Calculated properties

crystal	symmetry	system	method	remark	lower limit of the stable charge states [e]
2H-MoS2	P63/mmc	Ga on Mo's site	r2SCAN+rVV10 with HSE06 band edges	a charge may not be stable; a lower state may be missing; this method missed its lab check	-3